Calculated properties

## alpha-quartz SiO2 (P3221), interstitial Cu, charge +2, spin 1/2, about C1 symmetry, nucleus: O with 2 Si at 1.63 to 1.67 Å, 2.4 Å from the atom with the most spin
HSE results
oxygen-17 hyperfine interaction tensor eigenvalue closest to zero: -8.98 MHz
intermediate-magnitude principal value of the ¹⁷O hyperfine tensor: -9.07 MHz
principal component of A(¹⁷O) with the largest absolute value: -18.5 MHz
core contribution to the ¹⁷O Fermi contact term: 1.99 MHz

## monoclinic HfO2 (P21/c), Al on Hf's site next to interstitial H, charge +1, spin 1/2, about C1 symmetry, nucleus: O with 3 Hf at 2.13 to 2.20 Å, with the most spin
HSE results
remark: a lower, rearranged state exists
oxygen-17 hyperfine interaction tensor eigenvalue closest to zero: 64.4 MHz
intermediate-magnitude principal value of the ¹⁷O hyperfine tensor: 65.1 MHz
principal component of A(¹⁷O) with the largest absolute value: -285 MHz
core contribution to the ¹⁷O Fermi contact term: 99.9 MHz

## θ-Al2O3 (C2/m), O monovacancy (V(O)), charge +1, spin 1/2, on the O site with 3 Al at a mean 1.83 Å, about Cs symmetry, nucleus: O with 3 Al at 1.76 to 1.84 Å, 3.42 Å from the atom with the most spin, mean of 2 alike
HSE results
remark: this charge is never the stable one
oxygen-17 hyperfine interaction tensor eigenvalue closest to zero: -13.0 MHz
intermediate-magnitude principal value of the ¹⁷O hyperfine tensor: -13.0 MHz
principal component of A(¹⁷O) with the largest absolute value: -21.3 MHz
core contribution to the ¹⁷O Fermi contact term: 1.82 MHz